DFT results

Sc2O2S (No. 164)
functional: r2SCAN
1D u_rms(Sc) at 0 K: 0.041 angstrom
1D u_rms(O) at 0 K: 0.053 angstrom
1D u_rms(S) at 0 K: 0.048 angstrom